Sm3CoGaS7 (P63) was studied in r²SCAN, where its average electron effective mass equals 8.90 mₑ.
Na5KBr6 (C2/m, #12) was studied in r2SCAN+rVV10, where its average electron effective mass equals 0.34 mₑ.
Cu2TbNdO2Se2 (P4mm, #99) was studied in r²SCAN, where its average electron effective mass equals 0.30 mₑ.
Within r²SCAN, TiZrO4 (P1, #1) is found to have an average electron effective mass of 7.00 mₑ.
Zn3PBr2F (Pm, #6) was studied in r2SCAN+rVV10, where its average electron effective mass equals 0.28 mₑ.
Within r2SCAN+rVV10, NaRb2Cs3Br6 (C2/m, #12) is found to have an average electron effective mass of 0.39 mₑ.
InAsSe3S (P1, #1) was studied in r2SCAN+rVV10, where its average electron effective mass equals 0.73 mₑ.
Within r²SCAN, GaReSi (P4/nmm, #129) is found to have an average electron effective mass of 0.52 mₑ.
Within r2SCAN+rVV10, Hg2Fr3Cl7 (I4/mmm, #139) is found to have an average electron effective mass of 0.45 mₑ.
Within r²SCAN, PtNaCsH6 (P312, #149) is found to have an average electron effective mass of 1.40 mₑ.
Within r2SCAN+rVV10, RbAuCl2 (P63/mmc) is found to have an average electron effective mass of 0.75 mₑ.
Within r2SCAN+rVV10, C9H9Cl3 (P-1, #2) is found to have an average electron effective mass of 2.60 mₑ.
Cr2FeNaO8 (C2/m, #12) was studied in r2SCAN+U, where its average electron effective mass equals 3.40 mₑ.
Rb2SnI2Br4 (I4/m) was studied in r2SCAN+rVV10, where its average electron effective mass equals 0.43 mₑ.
Within r²SCAN, ScCaF5 (C2/c, #15) is found to have an average electron effective mass of 14.00 mₑ.
OsLi3Cl8 (C222, #21) was studied in r²SCAN, where its average electron effective mass equals 6.50 mₑ.
AlMn2Ba2F11 (P32, #145) was studied in r2SCAN+U, where its average electron effective mass equals 0.62 mₑ.
CdRa3Si2O8 (P-3m1, #164) was studied in r²SCAN, where its average electron effective mass equals 0.39 mₑ.
RbGaSe2O7 (R-3m, #166) was studied in r²SCAN, where its average electron effective mass equals 0.54 mₑ.
fcc Ar (Fm-3m, #225) was studied in r2SCAN+rVV10, where its average electron effective mass equals 0.55 mₑ. As measured, it has an electron mass of 0.45 m_e (solid, from Wannier series of CH3I impurity, impurity exciton spectra).
Fe2CsSe3 (Cmcm, #63) was studied in r2SCAN+rVV10, where its average electron effective mass equals 5.00 mₑ.
SnSr5Te6 (C2/m, #12) was studied in r2SCAN+rVV10, where its average electron effective mass equals 0.38 mₑ.
SrCa2S3 (P-3m1) was studied in r²SCAN, where its average electron effective mass equals 0.43 mₑ.
Within r²SCAN, PuCs2O4 (I4/mmm, #139) is found to have an average electron effective mass of 4.70 mₑ.
Sr2BaO3 (P-3m1, #164) was studied in r²SCAN, where its average electron effective mass equals 0.56 mₑ.
KSbNO3F3 (Pbca, #61) was studied in r²SCAN, where its average electron effective mass equals 7.20 mₑ.
Within r2SCAN+rVV10, C24H30N8O6S2 (P-1, #2) is found to have an average electron effective mass of 15.00 mₑ.
LiMoO6P (P21/c, #14) was studied in r²SCAN, where its average electron effective mass equals 7.10 mₑ.
Within r2SCAN+rVV10, Pb2Rb2S3 (C2/c, #15) is found to have an average electron effective mass of 0.59 mₑ.
Within r2SCAN+U, ScCeRbCl6 (C2/c, #15) is found to have an average electron effective mass of 33.00 mₑ.
Within r2SCAN+rVV10, Sb2O2S (P21/m, #11) is found to have an average electron effective mass of 0.87 mₑ.
AgBr2Cl (Cm, #8) was studied in r2SCAN+rVV10, where its average electron effective mass equals 0.39 mₑ.